HSE gives cubic Br3CsSn in Pm-3m, #221 a high-frequency dielectric constant ε_∞ of 6.12, a refr. index of 2.47, a n_max − n_min of 0.000, a sub-bandgap reflectance of 0.180 and an electronic part of the polarisability (α_el) of 29.0 Å³ per formula unit. HSE gives pyrite-type P2Pt in Pa-3, #205 a high-frequency dielectric constant ε_∞ of 16.2, a refr. index of 4.02, a n_max − n_min of 0.000, a sub-bandgap reflectance of 0.362 and an electronic part of the polarisability (α_el) of 9.35 Å³ per formula unit. HSE predicts that La6MgSn2S14 in P3 has a high-frequency dielectric constant ε_∞ of 6.11, a refr. index of 2.47, a n_max − n_min of 0.018, a sub-bandgap reflectance of 0.180 and an electronic part of the polarisability (α_el) of 84.8 Å³ per formula unit. When CdS (F-43m) is measured, the electronic permittivity is 5.27 (zincblende) and the refractive index is 2.5 (hawleyite, at 589 nm). When CdS (P63mc) is measured, the size of the birefringence is 0.017 (single crystal, at 1400 nm). HSE predicts that zinc-blende CdS in F-43m has a high-frequency dielectric constant ε_∞ of 5.15, a refr. index of 2.27, a n_max − n_min of 0.000, a sub-bandgap reflectance of 0.151 and an electronic part of the polarisability (α_el) of 7.04 Å³ per formula unit. HSE gives AlBiF6 in R-3, #148 a high-frequency dielectric constant ε_∞ of 2.35, a refr. index of 1.53, a n_max − n_min of 0.007, a sub-bandgap reflectance of 0.044 and an electronic part of the polarisability (α_el) of 8.19 Å³ per formula unit. HSE gives BaCa2N4W in Pmn2_1, #31 a high-frequency dielectric constant ε_∞ of 4.56, a refr. index of 2.14, a n_max − n_min of 0.043, a sub-bandgap reflectance of 0.131 and an electronic part of the polarisability (α_el) of 19.1 Å³ per formula unit. r²SCAN and r²SCAN+rVV10 gives CdMgSe2 in Pmc2_1, #26 a high-frequency dielectric constant ε_∞ of 5.12, a lattice contribution to the static dielectric constant of 2.82, a refr. index of 2.26, a n_max − n_min of 0.020, a sub-bandgap reflectance of 0.150 and an electronic part of the polarisability (α_el) of 15.0 Å³ per formula unit. r²SCAN and HSE06 predicts that Ba2CaCu2O6Zn in P4/mmm, #123 has a high-frequency dielectric constant ε_∞ of 4.21, a lattice contribution to the static dielectric constant of 7.05, a refr. index of 2.05, a n_max − n_min of 0.138, a sub-bandgap reflectance of 0.119 and an electronic part of the polarisability (α_el) of 22.9 Å³ per formula unit. HSE gives Mg2FeSbO6 in R3 a high-frequency dielectric constant ε_∞ of 3.97, a refr. index of 1.99, a n_max − n_min of 0.008, a sub-bandgap reflectance of 0.110 and an electronic part of the polarisability (α_el) of 12.5 Å³ per formula unit. r²SCAN gives C2Cs2O4 in P2_1/c, #14 a high-frequency dielectric constant ε_∞ of 2.45, a lattice contribution to the static dielectric constant of 3.99, a refr. index of 1.57, a n_max − n_min of 0.031, a sub-bandgap reflectance of 0.049 and an electronic part of the polarisability (α_el) of 12.1 Å³ per formula unit. HSE gives clinopyroxene CaGe2NiO6 a high-frequency dielectric constant ε_∞ of 3.39, a refr. index of 1.84, a n_max − n_min of 0.041, a sub-bandgap reflectance of 0.088 and an electronic part of the polarisability (α_el) of 12.5 Å³ per formula unit. r²SCAN+U and HSE06 gives FeGe2O4 in Imma, #74 (remark: has imaginary modes) a high-frequency dielectric constant ε_∞ of 5.11, a refr. index of 2.26, a n_max − n_min of 0.020, a sub-bandgap reflectance of 0.150, an electronic part of the polarisability (α_el) of 11.4 Å³ per formula unit and a maximum polar-mode LO frequency ω_LO of 688 1/cm.